First-principles data

Within DFT (r2SCAN), CsCl-type PdIn is found to have a rms displacement along one axis at 0 K (Pd) of 0.046 Å and a rms displacement along one axis at 0 K (In) of 0.039 Å.
Within DFT (r2SCAN), LiNbO3-type zinc metagermanate is found to have a rms displacement along one axis at 0 K (Zn) of 0.041 Å, a rms displacement along one axis at 0 K (Ge) of 0.032 Å and a rms displacement along one axis at 0 K (O) of 0.051 Å.
CsTbSiS4 (space group #19) was studied in r2SCAN+rVV10, where its rms displacement along one axis at 0 K (Cs) equals 0.051 Å, its rms displacement along one axis at 0 K (Tb) equals 0.037 Å, its rms displacement along one axis at 0 K (Si) equals 0.049 Å and its rms displacement along one axis at 0 K (S) equals 0.054 Å.
Within r2SCAN+U, β-KCeF4 is found to have a rms displacement along one axis at 0 K (K) of 0.059 Å, a rms displacement along one axis at 0 K (Ce) of 0.034 Å and a rms displacement along one axis at 0 K (F) of 0.064 Å.
Within r2SCAN+rVV10, HoSI (space group #59) is found to have a rms displacement along one axis at 0 K (Ho) of 0.036 Å, a rms displacement along one axis at 0 K (S) of 0.051 Å and a rms displacement along one axis at 0 K (I) of 0.049 Å.
Bi12GeO20 (space group I23) was studied in DFT (r2SCAN), where its rms displacement along one axis at 0 K (Bi) equals 0.033 Å, its rms displacement along one axis at 0 K (Ge) equals 0.038 Å and its rms displacement along one axis at 0 K (O) equals 0.063 Å.
BaSrNI (space group #166) was studied in r2SCAN+rVV10, where its rms displacement along one axis at 0 K (Ba) equals 0.040 Å, its rms displacement along one axis at 0 K (Sr) equals 0.043 Å, its rms displacement along one axis at 0 K (N) equals 0.072 Å and its rms displacement along one axis at 0 K (I) equals 0.043 Å.
Within DFT (r2SCAN), hexagonal Tb(OH)3 (space group P63/m) is found to have a rms displacement along one axis at 0 K (Tb) of 0.032 Å, a rms displacement along one axis at 0 K (O) of 0.061 Å and a rms displacement along one axis at 0 K (H) of 0.153 Å.
Sr2MnAsO6 (space group #87) was studied in r2SCAN+U, where its rms displacement along one axis at 0 K (Sr) equals 0.039 Å, its rms displacement along one axis at 0 K (Mn) equals 0.037 Å, its rms displacement along one axis at 0 K (As) equals 0.031 Å and its rms displacement along one axis at 0 K (O) equals 0.057 Å.
Sr2Sn(OH)8 (space group #14) was studied in DFT (r2SCAN), where its rms displacement along one axis at 0 K (Sr) equals 0.042 Å, its rms displacement along one axis at 0 K (Sn) equals 0.034 Å, its rms displacement along one axis at 0 K (O) equals 0.065 Å and its rms displacement along one axis at 0 K (H) equals 0.138 Å.
potassium cobalt formate (space group #15) was studied in r2SCAN+U, where its rms displacement along one axis at 0 K (K) equals 0.063 Å, its rms displacement along one axis at 0 K (Co) equals 0.046 Å, its rms displacement along one axis at 0 K (H) equals 0.158 Å, its rms displacement along one axis at 0 K (C) equals 0.067 Å and its rms displacement along one axis at 0 K (O) equals 0.072 Å.
Within r2SCAN+rVV10, PbCl2-type BaBrCl (space group Pnma) is found to have a rms displacement along one axis at 0 K (Ba) of 0.046 Å, a rms displacement along one axis at 0 K (Br) of 0.052 Å and a rms displacement along one axis at 0 K (Cl) of 0.067 Å.